Computed values

1. Li2Cd2PSb (#160): PBEsol0 calculated energy band gap 0.95 eV
2. TaRu2Al (#225), fixed TaCo2Al cell: PBEsol electronic density of states near the Fermi level (within about 0.2 eV) 0.061 states/eV per atom
3. Ba2LuPO6 (Fm-3m), -0.8% biaxial strain in the (001) plane: r²SCAN (remark: without LO-TO splitting) top zone-centre optical mode 767 1/cm
4. CuGa3P2Se2 (#115): r²SCAN formation energy per atom -0.54 eV/atom
5. HfZrZnIn (#99): LDA formation energy per atom -0.30 eV/atom
6. SrAlGaTe4 (#23): PBEsol formation energy per atom -0.76 eV/atom
7. Sr6S5 (#12): PBEsol lowest Γ-point phonon frequency excluding acoustic modes (imaginary reported as negative) 85.77 1/cm
8. LaRu2Si2N (I4/mmm): vdW-DF3-opt1 electronic density of states near the Fermi level (within about 0.2 eV) 0.284 states/eV per atom